DFT results

monoclinic BaAu2Sn2 (space group No. 11) by hybrid DFT (HSE06) (remark: doubtful) => density of states within about 0.2 eV of the Fermi level 0.425 states/eV per atom
hexagonal aluminum (space group No. 189) by DFT (PBEsol) (remark: doubtful: the k-mesh, or the interpolation on it, may be too coarse) => density of states within about 0.2 eV of the Fermi level 0.405 states/eV per atom
cubic ScCu4Cd (space group No. 216), +1.2% biaxial strain parallel to (110) by r2SCAN+SOC => density of states within about 0.2 eV of the Fermi level 0.471 states/eV per atom, energy relative to the unstrained cell 3.000 meV/atom, mean in-plane stress, positive in tension 2.760 GPa
tetragonal TaFe2Rh (space group No. 139) by HSEsol (remark: doubtful: it relaxed to a cell whose proportions differ from the given one's by over 8%) => density of states within about 0.2 eV of the Fermi level 0.351 states/eV per atom, spin polarisation near the Fermi level -45.60 %, largest spin moment on one atom 3.031 μB
hexagonal CaCuAl (space group No. 187) by SCAN => density of states within about 0.2 eV of the Fermi level 0.589 states/eV per atom, mean Fermi velocity 6.643 10⁵ m/s
tetragonal Rh3CuAl4 (space group No. 123) by hybrid DFT (HSE06) => density of states within about 0.2 eV of the Fermi level 0.163 states/eV per atom, shear modulus (Hill average) 105.8 GPa, Young's modulus (Hill average) 266.8 GPa, elastic constant C11 328.9 GPa, elastic constant C12 120.4 GPa, elastic constant C13 127.6 GPa
C54 titanium digermanide (space group No. 70), -1.5% uniaxial deformation along [001] by hybrid DFT (HSE06) => density of states within about 0.2 eV of the Fermi level 0.259 states/eV per atom, energy relative to the unstrained cell 2.898 meV/atom, uniaxial stress, positive in tension -4.491 GPa
hexagonal tungsten phosphide (space group No. 194), input structure: wurtzite (B4) by DFT (r2SCAN) => density of states within about 0.2 eV of the Fermi level 0.894 states/eV per atom, mean Fermi velocity 4.383 10⁵ m/s, Drude plasma energy (mean over directions) 5.994 eV, Drude plasma energy (in the basal plane) 5.726 eV, Drude plasma energy (along c) 6.497 eV, resistivity times mean free path, ρλ (mean over directions) 7.692 10⁻¹⁶ Ω m²
trigonal LiSrZnF6 (space group No. 149), +1.5% biaxial strain parallel to (0001), zero out-of-plane strain by WC => density of states within about 0.2 eV of the Fermi level 1.079 states/eV per atom, energy relative to the unstrained cell 1.360 meV/atom, mean in-plane stress, positive in tension 1.714 GPa
hexagonal Sr2PtCuAs2 (space group No. 187) by DFT (PBEsol) => density of states within about 0.2 eV of the Fermi level 0.347 states/eV per atom, shear modulus (Hill average) 37.63 GPa, Young's modulus (Hill average) 96.31 GPa, elastic constant C11 158.0 GPa, elastic constant C12 80.70 GPa, elastic constant C13 32.61 GPa
rhombohedral Ca2Rh3Al (space group No. 166) by hybrid DFT (HSE06) => density of states within about 0.2 eV of the Fermi level 0.352 states/eV per atom
rhombohedral CaYIrRh3 (space group No. 160), [0001], [1-100] shear strain component = +3.6% by vdW-DF-cx => density of states within about 0.2 eV of the Fermi level 0.828 states/eV per atom, energy relative to the unstrained cell 4.226 meV/atom, shear stress 2.138 GPa
orthorhombic Ag3Au5 (space group No. 38) by r2SCAN+rVV10+SOC => density of states within about 0.2 eV of the Fermi level 0.291 states/eV per atom
trigonal CoPdNi4 (space group No. 156), -1.2% uniaxial deformation along [11-20] by DFT (PBEsol) => density of states within about 0.2 eV of the Fermi level 1.386 states/eV per atom, spin polarisation near the Fermi level -74.07 %, largest spin moment on one atom 1.752 μB, energy relative to the unstrained cell 1.496 meV/atom, uniaxial stress, positive in tension -3.750 GPa
GaAg3 (space group Pm-3m) by rev-vdW-DF2 => density of states within about 0.2 eV of the Fermi level 0.324 states/eV per atom
cubic MgZr3As (space group No. 221) by hybrid DFT (HSE06) => density of states within about 0.2 eV of the Fermi level 0.593 states/eV per atom, shear modulus (Hill average) 46.24 GPa, Young's modulus (Hill average) 119.2 GPa, elastic constant C11 237.7 GPa, elastic constant C12 22.19 GPa, elastic constant C44 24.08 GPa